{"compound": "HfCuZn", "space_group": "Immm", "method": "vdW-DF2", "density of states N(E) averaged over approximately EF ± 0.2 eV [states/eV per atom]": 0.782}